Calculated properties

formula & system & functional & remark & result \\
\hline
pristine CaO(100) surface & reaction Ca* + 2 HCl(g) + 2 CO(g) → Ca vacancy holding 2 H + CaCl2(CO)2(g) at a top Ca atom (originally bonded to 5 O), cell area 1.37 nm² & ωB97M-V//r²SCAN+rVV10 & not checked against measurements & overall energy of reaction per atom etched -0.50 eV \\
Mn4 cluster on Mo(110) & minimum-energy surface-parallel geometry & r²SCAN+rVV10 & - & closest Mn···Mn contact within the cluster 2.79 Å; d_min to surface Mo 2.56 Å; qB(cluster) 0.62 e; net spin magnetisation of the cluster by Hirshfeld partitioning 0.0 Bohr magnetons; E_adh (vs. isolated cluster at its as-adsorbed geometry, positive if bound) 11.02 eV \\
amorphous In-Ga-Zn-O (In:Ga:Zn = 2:1:3) & Zn atom (bonded to 5 O; to 4 O without the defect; 2.71 Å from the defect) at interstitial H (charge +1; as a hydroxyl; nearest metals In at 2.4 Å, Zn at 2.4 Å, Zn at 2.5 Å, Zn at 2.6 Å and Zn at 2.7 Å) & r2SCAN meta-GGA & such values missed their lab check; a learned potential made the glass & ⁶⁷Zn C_Q -25.4 MHz; electric-field-gradient (EFG) asymmetry η 0.70 \\
tetragonal (P42/nmc) HfO2:Ba with Ba at a cation-site fraction of 6.25% and compensating V_O at an O-site fraction of 3.12% & film constrained in plane to the (111) net of the polar phase, biaxially strained by +2%, own lowest-energy orientation, alloy modeled by one Hf30Ba2O62 SQS & r2SCAN meta-GGA & the same calculation in r2SCAN+rVV10 missed its lab check; the tetragonal cell is distorted, and is tetragonal only on average & energy referenced to the polar Pca21 film 10.5 meV per formula unit \\